Computed values

| formula | symmetry | case | functional | IP [eV] |
|---|---|---|---|---|
| Be2GeSiN4 | Pc, no. 7 | (010) facet | r²SCAN | 5.71 |
| Na2MgNb4O8 | P2/m, no. 10 | (001) facet | r²SCAN | 2.78 |
| Bi2S3 | Ia-3, no. 206 | (111) facet | r²SCAN+rVV10 | 5.80 |
| UO2(SeO3) | C2/c | (100) surface | r²SCAN+D4 | 8.72 |